[DFT (PBEsol)] Cs2SnHgBr6 (space group R-3), +2.4% biaxial strain in the (0001) plane: computed min. direct gap = 1.034 eV
[GW (G0W0@PBEsol)] Mg5SSeTe3 (space group R3m), +1.6% uniaxial strain along [0001]: computed min. direct gap = 2.709 eV